Simulation summary

diamond cubic Si, interstitial Au (Au_{i}), in the q = +1 charge state | DFT (r2SCAN) (remark: such values missed their lab check; one k-point can split like atoms by about 0.3 eV; the frozen core may make Si's shifts 10 to 20% too large) | initial-state Si 2p BE shift vs. the perfect crystal (avg. of 4 atoms, 2.4 Å from defect center): 0.72 eV | initial-state Si 2p BE shift vs. the perfect crystal (avg. of 2 atoms, 2.5 Å from defect center): 0.70 eV | initial-state Si 2p BE shift vs. the perfect crystal (avg. of 2 atoms, 3.5 Å from defect center): 0.38 eV | initial-state Si 2p BE shift vs. the perfect crystal (avg. of 6 atoms, 3.6 Å from defect center): 0.30 eV | initial-state Si 2p BE shift vs. pristine bulk (one atom, 4.6 Å from defect center): 0.34 eV